Compound  Space group  Method  Remark  Result
ordered BeHgSe1.5S0.5  No. 6  DFT-r2SCAN  -  hole conductivity effective mass (directional harmonic mean) 0.341 m_0; highest Γ-point phonon frequency of the simulation cell 546.6 1/cm
GaPtHfLi  No. 216  DFT-PBEsol  -  hole conductivity effective mass (directional harmonic mean) 0.608 m_0; Hill-averaged shear modulus G_H 72.46 GPa; VRH-averaged elastic modulus E 187.0 GPa; second-order elastic constant C11 200.8 GPa; second-order elastic constant C12 122.7 GPa
InHgSe  No. 187  DFT-r2SCAN  doubtful  hole conductivity effective mass (directional harmonic mean) 0.234 m_0
InGaAs2O8  C2  DFT (LDA)  doubtful  hole conductivity effective mass (directional harmonic mean) 4.010 m_0
Ca4SOF4  No. 12  DFT-r2SCAN  doubtful  hole conductivity effective mass (directional harmonic mean) 1.316 m_0
CdAg2GeS2Se2  No. 42  HLE17  doubtful  hole conductivity effective mass (directional harmonic mean) 0.911 m_0
Al2B2PAs3  No. 8  DFT-PBEsol  -  hole conductivity effective mass (directional harmonic mean) 0.287 m_0; Hill-averaged shear modulus G_H 61.11 GPa; VRH-averaged elastic modulus E 151.8 GPa; highest Γ-point phonon frequency of the simulation cell 632.0 1/cm; Poisson's ratio (Voigt–Reuss–Hill average) 0.242; Vickers hardness H_V from an empirical formula 9.227 GPa
Al4PAsSb2  I-4  DFT-r2SCAN  -  hole conductivity effective mass (directional harmonic mean) 0.301 m_0
GaPSiTe  P3m1  r2SCAN+D3(BJ)  -  hole conductivity effective mass (directional harmonic mean) 0.357 m_0
Sr2BN2Cl  No. 166  DFT-r2SCAN  doubtful  hole conductivity effective mass (directional harmonic mean) 3.789 m_0
TaAlBa2O6  No. 225  DFT (LDA)  -  hole conductivity effective mass (directional harmonic mean) 1.128 m_0; highest Γ-point phonon frequency of the simulation cell 794.3 1/cm
InYGe2O7  No. 5  r2SCAN+D3(BJ)  -  hole conductivity effective mass (directional harmonic mean) 1.438 m_0; highest Γ-point phonon frequency of the simulation cell 921.3 1/cm